At the HSE06 level, trigonal YSi9O2 (#164) shows a calculated minimum direct energy gap of 1.92 eV.

At the HSE06 level, wadeite-type Tl2TiSi3O9 shows a calculated minimum direct energy gap of 4.36 eV and a calculated energy gap including spin-orbit interaction of 4.25 eV.